## rhombohedral perovskite LaAlO₃, interstitial Cl (Clᵢ), each chemical potential set to the energy per atom of the pure element
rev-vdW-DF2 with HSE06 band edges results
remark: a lower state may be missing; the guest may have taken a host atom's site; not checked against measurements
midgap formation energy: 6.35 eV
thermodynamically stable charge state at E_F = E_VBM + E_g/2: 1 e

## Ni in place of Cu at the Σ = 5 (310) symmetric tilt grain boundary (tilt axis [001]) in θ-CuAl₂, area per solute atom of 0.91 nm²
GGA-PBEsol results
remark: not checked against measurements
Rice-Wang change in cleavage work per impurity atom (negative when embrittling), impurity at its minimum-energy site on either cleaved surface: 0.01 eV